First-principles data

compound & symmetry & method & elastic tensor component C44 [GPa] & elastic tensor component C55 [GPa] & elastic tensor component C66 [GPa] \\
\hline
MgFe2O2(BO3) & Pbam & r2SCAN+U & 42.5 & 60.2 & 105 \\